With r2SCAN+rVV10, we obtain for the band of the bend of OH bonded to Si (mixed with the Si-O stretch of OH bonded to Si; motion of the slab's own bonds; 4 modes per cell) at the reacting site before the step La-O-H* + HfCl4 → La-O-HfCl3* + HCl (earlier: LaCp3 binds at O-H and loses Cp as CpH, then H2O replaces the grafted group's Cp with OH, releasing CpH (twice)) on hydroxylated (101) face of α-cristobalite SiO₂ with 4.9 OH nm⁻² present as single silanols (lateral cell size 1.6 nm²) (remark: not checked against measurements; other bonds also changed, which the equation doesn't show) an infrared intensity I⊥ (per cell, field perpendicular to the surface plane) of 58 km/mol.